First-principles data

| Crystal | Space group | System | Theory | Remark | Result |
|---|---|---|---|---|---|
| monoclinic zirconia | - | point defect Pd_Zr, total magnetic moment 1 μB for q = -3 and 0 μB for q = -4 | DD-r2SCAN | it has rearranged away from the named sites; a lower electronic state was found; the host also self-traps holes; such values missed their lab check | vertical optical emission energy, defect to valence band, charge -4 before capture 3.16 eV |
| HZO | No. 7 | point defect Fe_Hf, total magnetic moment 5 μB for q = -1 and 4 μB for q = -2 | DFT-HSE06 | such energies were too low in their lab check | classical (Franck-Condon) emission energy for radiative electron capture at charge -1 1.27 eV; vertical photoionization energy for electron emission from charge state -2 3.23 eV |
| rutile germanium dioxide | - | point defect Va_Ge, total magnetic moment 1 μB for q = -3 and 0 μB for q = -4 | DFT-HSE06 | such energies were too low in their lab check | classical (Franck-Condon) emission energy for radiative electron capture at charge -3 0.21 eV; vertical photoionization energy for electron emission from charge state -4 2.71 eV; vertical optical emission energy, defect to valence band, charge -4 before capture 1.06 eV; Franck-Condon photoionization energy for hole release from charge -3 3.56 eV |
| hexagonal lanthanum oxide | - | point defect Cr_La, net magnetization 4 μB (q = -1), 5 μB (q = -2), metastable geometry for q = -1 | DD-r2SCAN | one charge is never the lowest (negative U); the spin is unsure; such values missed their lab check | classical (Franck-Condon) emission energy for radiative electron capture at charge -1 0.08 eV; vertical photoionization energy for electron emission from charge state -2 2.61 eV |